{"compound": "Ti2Ni2PtCuAl2", "space_group": "P-4m2", "method": "r2SCAN meta-GGA", "electron occupation of the 3d subshell per copper atom": 9.7, "occupied Cu 3d band centre relative to E_F [eV]": -3.87, "electron occupation of the 3p subshell per aluminum atom": 2.7, "occupied Al 3p band centre relative to E_F [eV]": -3.76}
{"compound": "Ta₆Mo₅Mn", "space_group": "Immm", "method": "r2SCAN meta-GGA", "electron occupation of the 5d subshell per tantalum atom": 3.9, "occupied Ta 5d band centre relative to E_F [eV]": -2.19, "electron occupation of the 4d subshell per molybdenum atom": 5.4, "occupied Mo 4d band centre relative to E_F [eV]": -2.09, "electron occupation of the 3d subshell per manganese atom": 5.6, "occupied Mn 3d band centre relative to E_F [eV]": -2.49}